DFT results

We ran HSE06 on the (11-20) surface of MgCuAs (P3m1) (4.1 Å film) and found that its theoretical bandgap energy is 1.32 eV.
When the (001) surface of Al2V2O7 (C2/c) (9.7 Å film) is calculated with LDA+U, the highest spin magnetic moment among all atomic sites is 1.076 Bohr magnetons.